YScN2 (C2/m, no. 12), (010) facet, film thickness 8.3 Å | HSEsol | ionization potential 3.36 eV
ZrSiO4 (I-4m2, no. 119), (100) facet, film thickness 3.7 Å | DFT (r2SCAN) | ionization potential 7.67 eV
Ga2SeS (P3m1), sheet, 2 layers | PBEsol+D3(BJ) (remark: doubtful) | ionization potential 5.25 eV
Nb2W3S5Se5 (Cm, no. 8), 2D slab, 1 monolayer | optB88-vdW (remark: doubtful) | ionization potential 5.74 eV
MgSnN2 (R3m, no. 160), (11-20) facet, film thickness 5.1 Å | hybrid DFT (HSE06) | ionization potential 5.66 eV
Al2PAs (R3m), (11-20) surface, 7.9 Å film | DFT-PBEsol | ionization potential 5.57 eV
monoclinic GaAlO3 (C2/m, no. 12), (001) facet, film thickness 11.1 Å | DFT-PBEsol | ionization potential 6.70 eV
Ba2Sn (Pnma, no. 62), (010) facet, film thickness 11.1 Å | DFT-PBEsol | ionization potential 2.49 eV
ordered Sn0.5Si0.5O2 (P-421m, no. 113), (100) facet, film thickness 6.7 Å | r2SCAN+rVV10 | ionization potential 8.11 eV
Mo3WS4Te4, sheet | DFT-PBEsol (remark: doubtful) | ionization potential 5.81 eV
InGaNAs (P3m1), (11-20) surface, 5.7 Å film | DFT (LDA) | ionization potential 5.39 eV
Zn2AsBr (R3m, no. 160), (11-20) facet, film thickness 8.1 Å | PBEsol+D3(BJ) | ionization potential 5.21 eV